{"compound": "trigonal palladium platinum telluride (PdPtTe2)", "space_group": "P-3m1", "method": "HSE03", "computed band gap E_g [eV]": 0.00}